DFT results

## clean (110) surface of molybdenum, reaction PhSH → S* + C6H5* + H* (in which further bonds part too; PhSH = benzenethiol), simulation cell cross-section 1.12 nm²
r2SCAN+rVV10 results
Bader charge on the reacting S atom in the transition state: -0.37 e
Bader charge on the reacting C atom in the transition state: -0.26 e

## clean TiN(100), reaction [C4H9S]* + W(CO)6 → [C4H9S]W(CO)5* + CO at a full inhibitor layer of butanethiol (bound by BuSH → C4H9S* + ½ H2; 5.6 per nm²), less one molecule per cell,, simulation cell cross-section 1.78 nm²
r2SCAN+rVV10 results
remark: an unconfirmed saddle; the reference layer relaxed to a lower form
Bader charge on the reacting S atom in the transition state: -0.51 e
Bader charge on the reacting W atom in the transition state: 1.67 e
Bader charge on the reacting C atom in the transition state: 1.06 e

## uncovered W(110) surface, reaction EtSH → SEt* + H* (dissociative adsorption), periodic surface cell, 1.13 nm²
r2SCAN+rVV10 results
Bader charge on the reacting S atom in the transition state: -0.41 e
Bader charge on the reacting H atom in the transition state: -0.06 e

## bare Cu(111), reaction [CH3S]* + Ru(tmm)(CO)3 → [CH3S]Ru(tmm)(CO)2* + CO (Ru(tmm)(CO)3 = tricarbonyl(trimethylenemethane)ruthenium) at a full inhibitor layer of methanethiol (bound by MeSH → CH3S* + ½ H2; 6.1 per nm²), less one molecule per cell,, 1.48 nm² cell
r2SCAN+rVV10 results
remark: an unconfirmed saddle
Bader charge on the reacting S atom in the transition state: -0.36 e
Bader charge on the reacting Ru atom in the transition state: 0.85 e
Bader charge on the reacting C atom in the transition state: 0.83 e